formula  symmetry  system  functional  remark  result  measured
Ni₃PdSr₂As₄  P-4m2, No. 115  neutral As self-interstitial (Asᵢ), cell size N_atoms = 30  r2SCAN  -  maximum host-atom displacement 1.515 Å  -
Hf2WCr3  R-3m  -  optB86b-vdW  doubtful: it includes the strain energy of another functional's geometry  E_form -0.10 eV per atom  -
Ti4CuBi2  I4/mcm  -  PBEsol  -  min. optical phonon freq. at Γ (imag. as negative) 68.45 cm^-1  -
PtCo₄Mn₃  P-4m2, No. 115  Ru substitutional on Co (Ru_Co) (site 2 of 3), 1-in-16 replacement  r2SCAN  doubtful: the cells may be in different spin or electronic states, so their differences needn't come from the stated change  density of states within about 0.4 eV of the Fermi energy 0.662 states/eV per atom; spin polarization near the Fermi level -18.93 %; total magnetization of the cell 23.2 μ_B  -
BiSc₈SbSe₆  Cmmm, No. 65  -  MS-PBEl  -  density of states within about 0.4 eV of the Fermi energy 0.526 states/eV per atom  -
Sr₄PSbI₂  P2/m, No. 10  -  WC  doubtful: it includes the strain energy of another functional's geometry  E_form -1.47 eV per atom  -
MnRhSe₄  P2/m, No. 10  sheet, 1-layer slab  r2SCAN+rVV10  -  electron work function 5.63 eV  -
HgCd₅MgTe₇  P1, No. 1  neutral Mg-on-Cd antisite defect (Mg_Cd) (site 2 of 5), cell size N_atoms = 28  HSE06  -  average nearest-neighbor outward relaxation at the defect site -0.036 Å; maximum host-atom displacement 0.041 Å  -
AlInSr₆  I4/mmm, No. 139  -  r2SCAN  -  density of states within about 0.2 eV of the Fermi energy 0.885 states/eV per atom  -
CuAgCo₂(11-20)  R-3m, No. 166  thickness t = 5.2 Å  r2SCAN  -  surface energy per unit area 1.56 J/m2  -
NiCo2Se4  C2/m  (010) surface, 5.3 Å film  PBEsol+DMFT  -  highest long-lived on-site d-electron moment in the paramagnetic (PM) phase 0.538 μ_B; largest instantaneous d-electron local moment 1.534 μ_B; quasiparticle mass enhancement 1.750  -
Cu₃Pt(100)  I4/mmm, No. 139  thickness t = 3.7 Å  rev-vdW-DF2  -  electron work function 5.25 eV  -
potassium lanthanum sulfide(11-20)  R-3m, No. 166  thickness t = 4.2 Å  HSE06  -  average nearest-neighbor distance 2.795 Å; slab thickness between the outermost nuclei 2.135 Å; shortest interatomic distance 2.686 Å  -
Ni₆Pt₃Pd  Pm, No. 6  -  EAM (force field)  -  volume 12.3 Å³/atom  -
TaRuO4  I41md  (110) surface, 7.2 Å film  r2SCAN  -  surface energy per unit area 1.55 J/m2  -
LuInO3  Pnma  -  HSE06  -  calculated energy gap 4.10 eV  -
Ti6PdAu  Pm-3  neutral Pd vacancy, 32-atom cell  r2SCAN  -  density of states within about 0.4 eV of the Fermi energy 1.130 states/eV per atom  -
Y2Ru3Cu  R-3m  -  r2SCAN-L  -  density of states within about 0.4 eV of the Fermi energy 0.980 states/eV per atom  -
stannite CCdTS  -  Na substitutional on Sn (Na_Sn), 1-in-4 replacement  r2SCANh  doubtful: the moment doesn't fit the electron count, so bands are partly filled on this k-mesh  calculated maximum gap around the Fermi energy 0.620 eV; calculated highest occupied to lowest unoccupied eigenvalue gap 0.000 eV; total magnetization of the cell 0.750 μ_B; max. atomic spin moment ms 0.064 μ_B  undoped Cu2CdSnS4 (tetragonal, I-42m): band gap 1.38 eV
Ga2Al2N3P  Cmm2  -  PBE0  -  calculated maximum gap around the Fermi energy 1.501 eV; calculated highest occupied to lowest unoccupied eigenvalue gap 1.501 eV  -
AlIrTaLi(110)  F-43m, No. 216  thickness t = 10.8 Å  HISS  -  calculated energy gap 0.00 eV  -
CaGaBSnO₆  R3, No. 146  -  SevenNet-0 (machine-learned potential)  -  E_form -2.16 eV per atom  -
TaNbMoP3  Amm2  -  HSE06  -  calculated energy gap 0.00 eV  -
ScCuSnS3  Cmc21  -  PBEsol  -  hole effective mass (harmonic mean over directions) 0.719 m_e; Hill shear modulus 34.62 GPa; Hill Young's modulus EH 80.13 GPa; Voigt-Reuss-Hill Poisson ratio ν_VRH 0.157; polycrystalline P-wave velocity 4.270 km/s  -
SnAg(100)  I4/m, No. 87  thickness t = 10.6 Å  LDA  -  electron work function 4.40 eV  -
Rh2Au3Zn4  P-3m1  (10-10) surface, 3.7 Å film  r2SCAN  -  average nearest-neighbor distance 2.529 Å; slab thickness between the outermost nuclei 2.861 Å; shortest interatomic distance 2.415 Å  -
NiMnFeCa₄C₅  Cm, No. 8  -  PET-OMat-S (machine-learned potential)  doubtful: the cell and its end members may not have kept one structure  ΔE_mix vs. C2/m Ca₄FeNi₂C₅ and C2/m Ca₄FeMn₂C₅ -6.125 meV/atom  -
BiAg₅Mg₄(110)  P4/mmm, No. 123  thickness t = 9.5 Å  PBEsol  -  electron work function 4.00 eV  -
CuMnZr₂(110)  P4/mmm, No. 123  thickness t = 4.5 Å  PBEsol  -  surface energy per unit area 1.75 J/m2  -
ZrSSe  Pnma  (010) surface, 7.7 Å film  HSE06  -  E_vac − E_CBM 4.37 eV  -
AuZr₄Ge  P4/mcc, No. 124  -  PBEsol  -  volume 20.0 Å³/atom  -
In₅Te₂Se₂S  R3m, No. 160  Cl substitutional on S (Cl_S), 1-in-4 replacement  PBEsol  doubtful  substitution energy -0.21 eV  -